First-principles data

LaCoGa6 [P4/mmm], In_Ga center (next to 2 Co and 3 Ga), site fraction 1/24
functional: r2SCAN meta-GGA
substitution energy: 0.43 eV

Mg3Cd3Zn2S8 [P-4], Be_Mg center (site 1 of 2), site fraction 1/6
functional: SevenNet-l3i5 (machine-learned potential)
substitution energy: 0.96 eV

HfZrN2 [Pmmn], Na substituting for Hf, 1 in 8
functional: PET-OMAD-S (machine-learned potential)
substitution energy: 3.81 eV

In2GaAl3P6 [P3m1], Pb_In center (site 1 of 2), site fraction 1/6
functional: MACE-MPA-0+D3(BJ) (machine-learned potential)
substitution energy: 1.33 eV

ZrPtSe2Te2 [P3m1], P_Se center (next to 3 Zr), site fraction 1/8
functional: PET-OMat-S (machine-learned potential)
remark: doubtful: it includes the strain energy of another functional's geometry
substitution energy: 1.24 eV

Nb5Si3 [P63/mcm], Sb substituting for Si, 1 in 12
functional: r2SCAN meta-GGA
substitution energy: 1.41 eV

Y6RhZn5 [C2/m], Ga_Zn center (next to 8 Y and 6 Zn), site fraction 1/15
functional: DFT (PBEsol)
substitution energy: -0.61 eV

A15 Mo3Si [Pm-3n], W_Si center, site fraction 1/8
functional: r2SCAN+D3(BJ)-ATM+SOC
substitution energy: 2.53 eV

Sn3Si5C6Ge2 [P1], Sb_Si center (site 5 of 5), site fraction 1/10
functional: r2SCAN meta-GGA
remark: doubtful: the cells may differ in a second way, such as a distortion that only some of them made, so their differences needn't come from the stated change
substitution energy: 1.08 eV

B11 TiAu [P4/nmm], Cd substituting for Au, 1 in 16
functional: r2SCAN+SOC
remark: doubtful: it includes the strain energy of another functional's geometry
substitution energy: 0.82 eV

Cs2NbOCl5 [I4mm], Se_Cl center (site 1 of 2), site fraction 1/20
functional: DFT (PBEsol)
substitution energy: 3.15 eV

MgZrRhIn [F-43m], Ta_Zr center, site fraction 1/16
functional: DFT-LDA
remark: doubtful: it includes the strain energy of another functional's geometry
substitution energy: 1.51 eV

HfZrMoRh [F-43m], Fe_Rh center, site fraction 1/8
functional: MACE-MPA-0 (machine-learned potential)
substitution energy: 1.75 eV

MgCd2Zn3Se6 [Cm], Ga_Cd center (site 2 of 2), site fraction 1/6
functional: HSE06 hybrid DFT
remark: doubtful
substitution energy: 1.32 eV

CaLaAgSi3 [Fmmm], Ga substituting for Si (site 1 of 2), 1 in 12
functional: PET-OMat-S (machine-learned potential)
substitution energy: 0.04 eV

Sn4Ge3Si5 [Pm], Mg_Sn center (next to 2 Si and 2 Sn), site fraction 1/8
functional: PBEsol+D3(BJ)
remark: doubtful: it includes the strain energy of another functional's geometry
substitution energy: 0.58 eV